## Pd3Pt5In4 in P-1
vdW-DF-cx results
remark: doubtful: it includes the strain energy of another functional's geometry
energy of mixing from Pd2In and Pt2In in the C2/m structure: -16.37 meV/atom